{"compound": "O atom adsorbed on the clean Pt(111) surface", "system": "0.94/nm² coverage", "method": "r2SCAN+rVV10", "remark": "the program warned about an electronic state", "E_def(surface) [eV]": 0.26, "adsorbate-surface interaction energy relative to the deformed fragments [eV]": -4.47, "adsorption energy contribution from nonlocal vdW correlation [eV]": -0.12, "adsorption ΔZPE [eV]": 0.08, "harmonic wavenumber of the highest-frequency adsorbate mode [cm⁻¹]": 439}
{"compound": "gas-phase ion-pair formation e⁻ + ZnMe(NC4H8) → Zn(NC4H8)⁺ + CH3⁻ + e⁻", "system": "ligand: pyrrolidino", "method": "ωB97M-V//ωB97X-D3(BJ)", "remark": "not checked against measurements", "thermodynamic threshold (T = 0 K) [eV]": 10.23}
{"compound": "gas-phase ion-pair formation e⁻ + c-C4HF7 → c-C4F7⁺ + H⁻ + e⁻", "system": "parent molecule: heptafluorocyclobutane", "method": "ωB97M-V//ωB97X-D3(BJ)", "remark": "not checked against measurements", "thermodynamic threshold (T = 0 K) [eV]": 13.50}
{"compound": "CoCp2 adsorbed on TiN(111), with a full layer of NH in the places of the next N", "system": "associative (non-dissociative) adsorption at 1.08 nm⁻²", "method": "vdW-DF2", "remark": "not checked against measurements; an idealized termination", "adsorbate binding energy Eb (more negative = stronger binding) [eV]": -0.50}